{"formula": "ordered K₀.₅Na₀.₅In₀.₅Al₀.₅", "sg": "I-4m2", "xc": "r²SCAN+rVV10", "remark": "doubtful: it includes the strain energy of another functional's geometry", "formation energy referenced to the F-43m phases of Na₂InAl and K₂InAl [meV per atom]": 30.89}